Calculated properties

crystal & space group & system & theory & remark & result \\
\hline
beta-gallium sesquioxide & C2/m, #12 & defect pair of an Al substitutional on Ga and a Li substitutional on Ga, charge +1, spin 3/2, on the Ga site with 4 O at a mean 1.84 Å and the Ga site with 6 O at a mean 2.00 Å, about C1 symmetry, nucleus: Li with 4 O at 1.82 to 1.94 Å, part of the defect, 1.94 Å from the atom with the most spin & PBEsol on HSE06 geometries & the ground state is unsure & isotropic ⁷Li hyperfine coupling a -2.50 MHz; axial ⁷Li hyperfine coupling b (A∥ = a + 2b) -0.50 MHz; quadrupole coupling eQVzz/h of ⁷Li 0.15 MHz; net spin on the atom (in its Voronoi cell) -0.008 electrons \\
zinc monoxide (ZnO) & - & defect pair of a Cu substitutional on Zn and a Li substitutional on Zn, charge -1, spin 1/2, about Cs symmetry, nucleus: Li with 4 O at 1.96 to 2.03 Å, part of the defect, 3.12 Å from the atom with the most spin & DD-PBE0 on HSE06 geometries & - & isotropic ⁷Li hyperfine coupling a 0.04 MHz; axial ⁷Li hyperfine coupling b (A∥ = a + 2b) 1.01 MHz; quadrupole coupling eQVzz/h of ⁷Li -0.03 MHz; net spin on the atom (in its Voronoi cell) 0.001 electrons \\
indium gallium zinc oxide (InGaZnO$_4$) & P2/m, #10 & defect pair of a Li substitutional on Zn and a Zn-on-Ga antisite, Ga and Zn ordered in rows, charge -1, spin 1/2, about C1 symmetry, nucleus: Li with 4 O at 1.95 to 1.99 Å, part of the defect, 1.95 Å from the atom with the most spin & HSE06 & - & isotropic ⁷Li hyperfine coupling a -3.56 MHz; axial ⁷Li hyperfine coupling b (A∥ = a + 2b) 2.95 MHz; quadrupole coupling eQVzz/h of ⁷Li -0.07 MHz; net spin on the atom (in its Voronoi cell) -0.005 electrons; net p spin on the atom (in its PAW sphere) -0.001 electrons \\
alpha-quartz silicon(IV) oxide & P3$_2$21, #154 & defect pair of a N substitutional on O and Li in an interstitial position, charge -1, spin 1/2, about C1 symmetry, nucleus: Li with 3 O at 1.85 to 2.10 Å, 1 N at 1.89 Å and 1 Si at 2.51 Å, part of the defect, 2.7 Å from the atom with the most spin & PBEsol on HSE06 geometries & this charge is never the stable one & isotropic ⁷Li hyperfine coupling a 2.66 MHz; axial ⁷Li hyperfine coupling b (A∥ = a + 2b) 0.76 MHz; quadrupole coupling eQVzz/h of ⁷Li 0.26 MHz; net spin on the atom (in its Voronoi cell) 0.005 electrons \\
gallium mononitride (GaN) & - & defect pair of an As substitutional on N and a Li substitutional on Ga, charge +1, spin 1/2, about C1 symmetry, nucleus: Li with 3 N at 1.89 to 2.06 Å, 1 As at 2.32 Å and 3 Ga at 2.41 to 2.58 Å, part of the defect, 2.32 Å from the atom with the most spin & PBEsol on HSE06 geometries & a lower, rearranged state exists & isotropic ⁷Li hyperfine coupling a 8.88 MHz; axial ⁷Li hyperfine coupling b (A∥ = a + 2b) -0.75 MHz; net spin on the atom (in its Voronoi cell) 0.010 electrons \\
alpha-Al2O3 & R-3c & Li on Al's site, charge -1, spin 1/2, about C1 symmetry, nucleus: Li with 5 O at 1.83 to 2.23 Å, part of the defect, 2.41 Å from the atom with the most spin & PBEsol on HSE06 geometries & - & isotropic ⁷Li hyperfine coupling a -1.50 MHz; axial ⁷Li hyperfine coupling b (A∥ = a + 2b) 1.24 MHz; quadrupole coupling eQVzz/h of ⁷Li -0.14 MHz; net spin on the atom (in its Voronoi cell) 0.002 electrons \\
MgO & Fm-3m & Li on Mg's site next to Ti on Mg's site, charge 0, spin 1/2, about Cs symmetry, nucleus: Li with 6 O at 2.08 to 2.24 Å, part of the defect, 3.0 Å from the atom with the most spin & PBEsol on HSE06 geometries & - & isotropic ⁷Li hyperfine coupling a -0.12 MHz; axial ⁷Li hyperfine coupling b (A∥ = a + 2b) 1.06 MHz; quadrupole coupling eQVzz/h of ⁷Li -0.02 MHz; net spin on the atom (in its Voronoi cell) 0.001 electrons \\